DFT results

According to ωB97M-V/SMD//B3LYP-D4, the aqueous oxidation of the Si-Si bond of SiH(SiH3)2-SiH3 (a cluster model of silicon) by H2O2 (3 further explicit waters, etchant at 1 mol/L, multistep oxidation) (remark: this method missed its lab check; in ωB97M-V/SMD it lies below a neighboring minimum, so is no barrier from that side) has a ΔG‡(TS1) relative to separated reactants (Si–O formation + 2 H transfers, 25 °C) of 101.4 kJ/mol. According to transition-state theory on HSE06-D3(BJ)//r2SCAN+rVV10, the reaction Ru(tmm)(CO)3 → Ru(tmm)(CO)2* + CO (Ru(tmm)(CO)3 = tricarbonyl(trimethylenemethane)ruthenium) at a full inhibitor layer of 1,2,4-triazole (bound by triazole + OH* → C2H2N3* + H2O; 3.4 per nm²), less one molecule per cell, on OH-terminated amorphous SiO2 (4.1 OH nm⁻²) (1.45 nm² cell, gas at 10 Pa) (remark: not checked against measurements; one patch of a glass that a learned potential made; the slab has a lower form; with estimated vibrations) has a log10 of the first-order rate constant for reaction of the adsorbed species, in s⁻¹, at 250 °C of -6.6. At the r2SCAN+rVV10 level, wz-GaN with a cation-site La concentration of 8.33% ((0001) film at +1% biaxial strain, one quasi-random Ga44La4N48 cell, single domain) (remark: not checked against measurements) shows an e33 of 1.04 C/m², an e31 of -0.39 C/m², an e15 of -0.32 C/m² and an effective thin-film piezoelectric coefficient e31,f of -0.71 C/m². According to DFT (r2SCAN), ScPt2Sn intermetallic (Fm-3m, no. 225) (r2SCAN structure) (remark: the lattice has imaginary phonons at 295 K in one or more functionals) has a product of bulk resistivity and electron mean free path, ρ₀λ, for constant mean free path of 10.2 ×10⁻¹⁶ Ω m². According to B2GP-PLYP-D3(BJ)//ωB97X-D3(BJ), gaseous Ta(NEtMe)2⁻ (triplet, anion of: bis(ethylmethylamido)tantalum) (remark: the singlet is spin-contaminated, so the true gap is probably about twice this; a ground state's spin is unsure; spin-contaminated) has a ΔE_elec(singlet − triplet) of 0.07 eV. At the hybrid DFT (HSE06) level, the N_O defect in a-In-Ga-O (In/Ga = 1/5) (at an O site originally bonded to Ga at 1.87 Å, Ga at 1.94 Å, In at 2.16 Å) (remark: a learned potential made the glass; not checked against measurements, and a related check on crystals missed; one site in one model; includes a lasting rearrangement of the glass) shows an E(+1/−1) - E_VBM of 1.70 eV. According to PBE0-D3(BJ)//ωB97X-D3(BJ), the gas-phase dissociative electron attachment e⁻ + Hf(EtCp)(NMe2)3 → Hf(NMe2)3⁻ + EtCp (remark: not checked against measurements) has a thermochemical threshold at 0 K of 4.08 eV. At the harmonic transition-state theory on RPBE//rev-vdW-DF2 level, the surface dissociation step H2O* + * → OH* + H* on N/Ti-terminated TiN(100) shows a log10 of the forward rate constant in s⁻¹ at 200 °C of 8.3, a log10 of the forward rate constant in s⁻¹ at 300 °C of 9.0, a log10 of the forward rate constant in s⁻¹ at 400 °C of 9.4, a log10 of the reverse reaction rate per site in s⁻¹ at unit coverages and 300 °C of 6.3 and a base-10 logarithm of the reactive sticking coefficient at 300 °C of -5.1. According to HSE06 ΔSCF on r2SCAN geometries, C on O's site next to a vacancy of O in HfZrO4 (Pc) (polar orthorhombic phase, Hf and Zr in alternate (001) planes, charge -2, on the O site with 2 Hf at 2.13 to 2.25 Å and 2 Zr at 2.13 to 2.26 Å and the O site with 2 Hf at 2.12 to 2.24 Å and 2 Zr at 2.15 to 2.26 Å, atom: O with 1 Hf at 2.10 Å and 2 Zr at 2.12 Å, 2.9 Å from the defect) (remark: such values missed their lab check) has an O 1s BE shift referenced to the same crystallographic site in the pristine host of -0.57 eV and an O 1s XPS chemical shift vs. the mean of all oxygen sites in the defect-free crystal of -0.80 eV. At the DFT (r2SCAN) level, N incorporated on the O sublattice complexed with an Al vacancy (NO–VAl) in alpha-aluminium oxide (R-3c, no. 167) (in its lowest form at each charge) (remark: the supercell may bias an open shell's anisotropy; not checked against measurements) shows a lowest principal value of the elastic dipole tensor for q = -3, EF = E_VBM (positive = expansive) of 0.7 eV, a P2 (principal elastic dipole components ordered P1 ≤ P2 ≤ P3, positive = expansive), q = -3, EF = E_VBM of 19.8 eV and a largest eigenvalue of the defect force-dipole tensor at charge -3, with the Fermi level at the valence band edge (positive when the defect expands the lattice) of 21.8 eV. At the detailed balance with unit sticking on RPBE//rev-vdW-DF2 level, AlH3(N(CH3)3) adsorbed on Al/Sc-terminated Al3Sc(111) (remark: the same calculation in rev-vdW-DF2 missed its lab check on binding energies; some starts fell apart, so it may be short-lived) shows a log10 k_des (s⁻¹) at 200 °C of 10.4, a log10 k_des (s⁻¹) at 300 °C of 11.5 and a log10 k_des (s⁻¹) at 400 °C of 12.2. At the RPBE-D3//r2SCAN+rVV10 level, ZnEt2 adsorbed on bare bixbyite In2O3(111) (coverage 0.56 per nm², reacted: split into ZnC2H5 (on O) and C2H5 (on O), 1 Zn-C bond opened) (remark: not checked against measurements; electrons probably enter the slab's conduction band, so it's sensitive to the cell and method; other products may be lower) shows an adsorption energy of the reacted state relative to the gas-phase molecule (negative if exothermic) of -2.40 eV. According to PBEsol ΔSCF on r2SCAN+rVV10 geometries, an O atom (bonded to C and Bi; one of 3 alike) of gaseous tris(tert-butoxo)bismuth (Bi(OtBu)3) (isolated molecule) (remark: its lab check passed, but lacked some of these elements) has an EB(O 1s) (E_vac = 0, calibrated to one experimental line) of 536.12 eV and an O 1s core-level shift with respect to O bound to 2 H atoms in gaseous H2O of -3.78 eV. At the LAK on r2SCAN geometries level, an H atom (of a hydroxyl; nearest O at 0.970 and 2.44 Å; its O has Ga at 1.94 Å (which has 4 O), Zn at 2.04 Å (4 O)) at interstitial H (charge +1; as a hydroxyl; nearest metals Ga at 2.5 Å, Zn at 2.5 Å, In at 3.0 Å, Ga at 3.4 Å and In at 3.4 Å) in a-In–Ga–Zn–O with cation ratio In:Ga:Zn = 1:4:1 (remark: such values missed their lab check, which had only other elements; a learned potential made the glass) shows a ²H quadrupole coupling constant C_Q of 0.289 MHz and a η (EFG) of 0.03. According to r2SCAN+rVV10//rev-vdW-DF2, the reaction BN(C(CH3)(NCH(CH3)2))(CH(CH3)2)* → iPr-amd* + B* on Cu(111) (iPr-amd: N,N'-diisopropylacetamidinate) (remark: the same calculation in rev-vdW-DF2 missed its lab check) has an activation energy from the adsorbed reactant of 2.02 eV. According to hybrid DFT (HSE06), a Ge dangling bond (backed by three Ge) near the interface of Al2O3 on Ge(001) (0.5 Å into the Ge from interface 2, the lower (001) face of Ge against Al2O3) (remark: one site in one model) has a net spin moment of the cell at charge -1 of 0.00 μB, a shortest bond distance from the Ge atom, to a neighboring Ge, charge state -1 of 2.516 Å and a Q(Ge) from IAO analysis, charge state -1 of 0.04 e. According to DD-r2SCAN, Cl incorporated on the C sublattice (ClC) in 4H-carborundum (P63mc, no. 186) (in its lowest form at each charge) (remark: not checked against measurements) has a lowest principal value of the elastic dipole tensor for q = +3, EF = E_VBM (positive = expansive) of 4.7 eV, a P2 (principal elastic dipole components ordered P1 ≤ P2 ≤ P3, positive = expansive), q = +3, EF = E_VBM of 19.7 eV and a largest eigenvalue of the defect force-dipole tensor at charge +3, with the Fermi level at the valence band edge (positive when the defect expands the lattice) of 19.7 eV. According to DFT (r2SCAN), interstitial F in amorphous InGaZnO4 (charge -1, as a fluoride ion, with F bonded to Ga at 1.92 Å, Zn at 2.12 Å) (remark: a learned potential made the glass) has a wavenumber of the highest harmonic normal mode of the defect in a frozen host of 429 cm^-1 and a Bader charge on that F atom of -0.80 e. According to hybrid DFT (HSE06), an O vacancy with added NH near the interface of amorphous SiO2 on amorphous InGaZnO4 (model 2) (0.5 Å into the amorphous InGaZnO4 from interface 1) (remark: one site in one model; includes a wider rearrangement of the stack; not checked against measurements) has a NH-radical binding energy (bound if >0), q = +1 before and after binding of 4.24 eV and a NH-radical binding energy (bound if >0), q = 0 before and after binding of 5.57 eV. At the DFT (r2SCAN) level, an In atom (bonded to 5 O; to 6 O without the defect; 2.67 Å from the defect) at interstitial H (charge -1; as H on metal; nearest metals Zn at 1.7 Å, Zn at 1.8 Å, In at 2.7 Å, Zn at 2.7 Å and Zn at 2.9 Å) in amorphous In-Zn-O with In:Zn = 1:3 (remark: such values missed their lab check, which had only other elements; a learned potential made the glass; usually not the lowest form at this charge) shows a C_Q(¹¹⁵In) of -267 MHz and a η (EFG) of 0.52. According to PBE0-D3(BJ)//ωB97X-D3(BJ), the gas-phase dissociative electron attachment e⁻ + MoF2Cl → MoF2 + Cl⁻ (remark: not checked against measurements) has a thermochemical threshold at 0 K of 0.63 eV. According to DD-PBE0, a single N-for-O substitution in an amorphous oxide with cation composition In:Ga:Zn = 5:1:6 (at an O site originally bonded to In at 2.14 Å, In at 2.20 Å, In at 2.21 Å, Fermi level at the conduction band minimum, against ½N2 and ½O2) (remark: a learned potential made the glass; not checked against measurements, and a related check on crystals missed; a single hole may be bound too weakly; one site in one model) has a formation energy of the defect in the 0 charge state of 4.90 eV. According to r2SCAN ΔSCF, an In atom (neighbours O at 2.10, 2.20, 2.23, 2.24 and 2.25 Å; H at 1.96 Å; nearest metal Zn at 3.08 Å; 1.96 Å from the defect) at an O vacancy holding one H (charge -1; as H on metal; the missing O was bonded to 3 In; nearest metals In at 1.5 Å, In at 2.2 Å, Ga at 2.5 Å, In at 2.7 Å and In at 3.5 Å) in a-In–Ga–Zn–O with cation ratio In:Ga:Zn = 3:1:2 (remark: not checked against measurements; a learned potential made the glass; it may ionize in a larger cell; metals trap two of the electrons, and in HSE06 such forms are almost never as stable as charge +1; includes a lasting rearrangement of the glass; without the cell's charged background, about 0.2 eV higher per unit of positive charge) has an In 3d binding energy relative to the average for indium in the defect-free film of -0.08 eV. According to ωB97M-V//PBE0-D3(BJ), the gas-phase reaction Si(vinyl)(OMe)3 → SiH(OMe)3 + C2H2 (remark: not checked against measurements) has an enthalpy change of the reaction at 298 K of 188.7 kJ/mol, a free energy change ΔG for the reaction at 298 K, 1 bar of 143 kJ/mol, a free energy change ΔG for the reaction at 500 K, 1 bar of 112 kJ/mol and a free energy change ΔG for the reaction at 700 K, 1 bar of 80 kJ/mol.